When Rb₂H₂Se in C2/c is calculated with PBEsol, the E_form is -0.6 eV atom⁻¹.

We ran PET-OMat-S (machine-learned potential) on CaAu₂SiSTe₃ in Cm and found that its E_form is -0.5 eV atom⁻¹.

We ran TM on ScInZnSe₃ in Cmcm and found that its E_form is -1.0 eV atom⁻¹.

When HfZr3Cu2 in P4mm is calculated with r²SCAN+SOC, the E_form is -0.1 eV atom⁻¹.

We ran OFR2 on ordered MgS₀.₈Te₀.₂ in I4̄ (remark: doubtful: it includes the strain energy of another functional's geometry) and found that its E_form is -1.4 eV atom⁻¹.

We ran r2SCAN on In3Ga4NAs6 in Cm and found that its E_form is -0.3 eV atom⁻¹.

When TiAlH₆ in R3̄ is calculated with HSE06 (remark: doubtful: a missing or small moment may come from starting with too little spin, or none), the E_form is 0.1 eV atom⁻¹.

When Sc₃Ru₂Ga in P4/mmm is calculated with PBEsol, the E_form is -0.6 eV atom⁻¹.

When Mo2SnN in P63/mmc is calculated with r²SCAN+SOC, the E_form is 0.0 eV atom⁻¹.

We ran r2SCAN on YLaSi₂ in Pmc2₁ and found that its E_form is -0.8 eV atom⁻¹.

We ran r2SCAN on BaCaZn₂Ge₂ in P3̄m1 and found that its E_form is -0.6 eV atom⁻¹.

We ran PBEsol on Mn₅Fe₃N₂ in I4/mmm (remark: doubtful) and found that its E_form is -0.2 eV atom⁻¹.

When CsKPdI₂Cl₂ in P2/m is calculated with TM, the E_form is -1.3 eV atom⁻¹.

We ran AM05 on BaLaNi₂As₂ in P3̄m1 and found that its E_form is -0.9 eV atom⁻¹.

When LiGeP in R3m is calculated with OFR2, the E_form is -0.3 eV atom⁻¹.

We ran r2SCAN on BeMg3SeTe3 in Cm and found that its E_form is -0.9 eV atom⁻¹.

When InSnO2 in R-3m is calculated with rSCAN (remark: doubtful: it includes the strain energy of another functional's geometry), the E_form is -1.4 eV atom⁻¹.

We ran r²SCAN+SOC on TaTiC in Cm and found that its E_form is -0.7 eV atom⁻¹.

When Cu3Sn in I4/mmm is calculated with TM, the E_form is 0.0 eV atom⁻¹. When Cu3Sn (orthorhombic Cu3Ti type, Pmmn) is measured, the formation enthalpy is -32.8 kJ/mol.

When ZrN in P6̄2m is calculated with r2SCAN, the E_form is -1.6 eV atom⁻¹. Experiment gives ZrN (Fm-3m) a formation enthalpy of -1.8928 eV/atom (298.15 K).

We ran r²SCAN+SOC on CdAu2Ag6Zn3 in C2/m (remark: doubtful: it includes the strain energy of another functional's geometry) and found that its E_form is -0.1 eV atom⁻¹.

We ran PBEsol on LiTiPtIn in F4̄3m and found that its E_form is -0.7 eV atom⁻¹.

We ran r²SCAN+D3(BJ) on Ba2Bi2O2Te3 in C2/m (remark: doubtful: it includes the strain energy of another functional's geometry) and found that its E_form is -1.6 eV atom⁻¹.

When MoCu in Pmma is calculated with PBEsol, the E_form is 0.2 eV atom⁻¹.

We ran LDA on Ag₃Bi in Pmmn and found that its E_form is 0.1 eV atom⁻¹.

When Sr2AuBiO6 in C2/m is calculated with r²SCAN+D3(BJ) (remark: doubtful: it includes the strain energy of another functional's geometry), the E_form is -1.8 eV atom⁻¹.

When CsMg₄P₃ in P4/mmm is calculated with LDA, the E_form is -0.7 eV atom⁻¹.

We ran HSE06 on Zr₅ScC₃ in Cm and found that its E_form is -0.7 eV atom⁻¹.

When Ti₂Ag₃ in C2/m is calculated with SOGGA, the E_form is 0.1 eV atom⁻¹.

When CoRu₃ in C2/m is calculated with r2SCAN, the E_form is 0.2 eV atom⁻¹.

We ran LDA on Y₂O₂IBr in C2/m (remark: doubtful: it includes the strain energy of another functional's geometry) and found that its E_form is -3.2 eV atom⁻¹.

We ran SCAN+rVV10 on ordered K₀.₇₅Rb₀.₂₅Br in Cmmm (remark: doubtful: it includes the strain energy of another functional's geometry) and found that its E_form is -2.1 eV atom⁻¹.